## bilayer of PtSSe (S-Pt-Se from the bottom) on GaS sliding from AbbA BcA to AbbA CaB stacking, bottom-up stacking notation, uppercase anions, strained into a commensurate 1×1 cell
r²SCAN+rVV10 results
remark: not checked against measurements; the shear stress is rough
peak interlayer shear stress (out of AbbA BcA stacking): 419 MPa

## parallel bilayer GaS (lower)/PtS2 (upper) under interlayer sliding (initial stacking AbbA BcA, final stacking AbbA CaB), bottom-up stacking notation, uppercase anions, strained into a commensurate 1×1 cell
rev-vdW-DF2 results
remark: not checked against measurements
peak interlayer shear stress (out of AbbA BcA stacking): 427 MPa

## antiparallel bilayer HfS2 sliding from AbC AcB to AbC BaC stacking, anion sites in capitals, lowest plane first, at a biaxial strain of -4%
rev-vdW-DF2 results
remark: not checked against measurements
interlayer shear strength: 261 MPa

## bilayer of GaSe-type Ga2SeTe (Te-Ga-Ga-Se from the bottom) on SnSe2 sliding from AbC AccA to AbC BaaB stacking, bottom-up stacking notation, uppercase anions, strained into a commensurate 1×1 cell
r²SCAN+rVV10 results
remark: not checked against measurements; rough, as the gap is nearly or fully closed; the shear stress is rough
maximum restoring shear stress on sliding out of AbC AccA stacking: 359 MPa

## a parallel bilayer of GaSe-type AlSe on ZrS2 sliding from AbC AbbA to AbC BccB stacking, sites lettered from the bottom, anions in capitals, strained to a common lattice
LDA results
remark: not checked against measurements
peak interlayer shear stress (out of AbC AbbA stacking): 433 MPa

## parallel SnS2-on-ZrS2 heterobilayer sliding from the AbC AbC to the AbC BcA configuration, bottom-up stacking notation, uppercase anions, strained into a commensurate 1×1 cell
rev-vdW-DF2 results
remark: not checked against measurements
ideal interlayer shear strength for sliding from AbC AbC stacking: 435 MPa

## bilayer of GaSe-type GaInS2 (S-In-Ga-S from the bottom) on HfSe2 sliding from AbC AbbA to AbC BccB stacking, bottom-up stacking notation, uppercase anions, strained into a commensurate 1×1 cell
r²SCAN+rVV10 results
remark: not checked against measurements; the shear stress is rough
peak interlayer shear stress (out of AbC AbbA stacking): 340 MPa